Simulation summary

Calculations on the mean line of the regular Si atoms inside the amorphous Al2SiO5 in a stack of Al2SiO5 on GaN(0001) with PBEsol ΔSCF on HSE06 geometries (remark: one small model of the interface) yield a Si 2p BE referenced to the GaN VBM (calibrated to a single experimental peak) of 101.12 eV.